Simulation summary

We ran r2SCAN meta-GGA on MgGa2C2 (magnesium gallium carbide) [P-3m1] and found that its volume per atom is 11.9 A^3/atom.
When Mn(SH)Br [P3m1] is calculated with r²SCAN+rVV10, the crystal density is 3.54 g/cm³ and the E_coh per atom is 3.37 eV atom⁻¹.
When LaCu4O4 (lanthanum copper oxide) [P4/mmm] (spin-paired calculation) is calculated with r²SCAN+rVV10, the formation energy from the elements is -1.41 eV atom⁻¹.
When Nb4Si (niobium silicide) [R-3] is calculated with DFT (PBEsol), the theoretical band gap is 0.00 eV.
When Rb6Ba14P6SI14 [P-3] is calculated with r2SCAN meta-GGA, the formation energy from the elements is -1.77 eV atom⁻¹.
When the (02-21) surface of ScTiMn4 [R3m] is calculated with r2SCAN meta-GGA, the surface energy is 1.69 J/m².
When CaNiScO4 (calcium nickel scandium oxide) [P2/c] is calculated with r²SCAN+U, the crystal density is 3.90 g/cm³ and the signed distance to the hull of all other phases (positive above) is 50 meV per atom.
We ran r2SCAN meta-GGA on Ti3VMn2C (titanium vanadium manganese carbide) [Fd-3m] and found that its volume per atom is 13.6 A^3/atom.
We ran r²SCAN+rVV10 on the Pd-Au-In compound PdAuIn2 [Cmcm] and found that its formation energy from the elements is -0.38 eV atom⁻¹.
We ran r²SCAN+rVV10 on TlFeO2 (thallium iron oxide) [P2_1] and found that its crystal density is 7.13 g/cm³, its signed distance to the hull of all other phases (positive above) is 67 meV per atom and its E_coh per atom is 4.55 eV atom⁻¹.
We ran r2SCAN meta-GGA on Ba2CuCoN2 (barium copper cobalt nitride) [Cmcm] and found that its volume per atom is 21.1 A^3/atom.
We ran r2SCAN meta-GGA on YAP (YAlO3) and found that its shear modulus G is 125 GPa and its E is 314 GPa.
We ran r2SCAN meta-GGA on BaCo2NbN3 [P21/c] and found that its crystal density is 6.25 g/cm³, its signed distance to the hull of all other phases (positive above) is 57 meV per atom, its E_coh per atom is 5.32 eV atom⁻¹ and its DOS at EF is 0.15 per eV per atom.
We ran PBEsol+DMFT at 600 K with a fixed double counting, paramagnetic on Nb6Mn6BeSi4B [P-62m] (double counting: fixed, bands: pbesol, kelvin: 600) and found that its DMFT bandgap Eg in the PM phase is 0.0 eV, its effective mass enhancement from dynamical mean-field theory is 2.15, its coefficient of the T-linear electronic heat capacity per formula unit in DMFT is 40.6 mJ/(mol K²), its largest persistent on-site moment along one axis in the paramagnetic DMFT solution is 1.07 μ_B and its maximum root-mean-square z component of the instantaneous local moment in DMFT is 2.31 μ_B.
We ran r²SCAN+rVV10 on Fe2SiO3Se [I4/mmm] and found that its crystal density is 4.01 g/cm³, its signed distance to the hull of all other phases (positive above) is 74 meV per atom and its E_coh per atom is 5.47 eV atom⁻¹.
When the (110) surface of LiAlH4 [Pnc2] is calculated with r2SCAN meta-GGA, the surface energy is 0.50 J/m².
We ran r²SCAN+U on Lu2NiO4 (lutetium nickel oxide) [Pnma] and found that its crystal density is 9.55 g/cm³ and its signed distance to the hull of all other phases (positive above) is 173 meV per atom.
We ran r²SCAN+rVV10 on WBi3 [R-3m] and found that its volume per atom is 28.2 A^3/atom.
We ran r2SCAN meta-GGA on Ti2Ge (titanium germanide) [P-62m] and found that its magnetization M is 0.00 Bohr magnetons per atom.
When the Zr-Au-Tl compound ZrAuTl [P6_3/mmc] is calculated with r2SCAN meta-GGA, the magnetization M is 0.00 Bohr magnetons per atom.
When Hf2Co3IrIn2 [Pn-3m] is calculated with r2SCAN meta-GGA, the crystal density is 12.49 g/cm³, the signed distance to the hull of all other phases (positive above) is 7 meV per atom, the E_coh per atom is 5.27 eV atom⁻¹ and the DOS at EF is 0.29 per eV per atom.
When the (210) facet of V2Fe4ZnSi (vanadium iron zinc silicide) [P4/mmm] is calculated with r2SCAN meta-GGA, the surface energy is 2.54 J/m².
When Ca2BiO4 (calcium bismuth oxide) [Pbam] is calculated with r2SCAN meta-GGA, the formation energy from the elements is -2.33 eV atom⁻¹.
We ran PBEsol+DMFT at 600 K, paramagnetic on KNiO2 (potassium nickel oxide) [P-1] (double counting: following, bands: pbesol, kelvin: 600) and found that its paramagnetic bandgap Eg calculated with DMFT is 0.8 eV, its largest persistent on-site moment along one axis in the paramagnetic DMFT solution is 0.99 μ_B and its maximum root-mean-square z component of the instantaneous local moment in DMFT is 1.33 μ_B.